* amorphous SiO2 with 4.1 OH per nm², band of the O-H stretch of hydrogen-bonded OH bonded to Si (the 3rd highest in wavenumber of 3 such; one mode per cell) at the reacting site before the step O-H* + SiMe3Cl → O-SiMe3* + HCl, 1.5 nm² cell: r²SCAN+rVV10 (remark: one small patch, and a learned potential made the glass) mean length of the bonds involved in the stretch 0.974 Å, bond-parallel Cartesian force constant k_∥ between the two bonded atoms 42.7 eV/Å², d_HB(H···O) 1.70 Å
* Si(001)-(2×1) slab with the remaining surface sites passivated by hydrogen, band of the Si-Si stretch of SiH3 bonded to Si (one mode per cell) at the reacting site after the step Si2H6(g) → Si2H5* + H* (at the two atoms of one dimer (bare Si and bare Ge)), cell covering 2.4 square nanometres: r²SCAN+rVV10 (remark: the product may have lower forms) mean length of the bonds involved in the stretch 2.337 Å, bond-parallel Cartesian force constant k_∥ between the two bonded atoms 9.6 eV/Å², relative weight of the specified vibration in the band 76 %